PET-OMat-S (machine-learned potential) run on CsVSSe2 (P-1) finished: volume = 31 Å³/atom
DFT-PBEsol run on Cs4K4TeSe3 (I4mm) finished: volume = 40 Å³/atom
PET-OMAD-S (machine-learned potential) run on mercury zinc telluride (HgZn4Te5) (R3m) finished: volume = 29 Å³/atom
DFT-r2SCAN run on zirconium cobalt silicide (ZrCoSi) (Pnma) finished: volume = 15 Å³/atom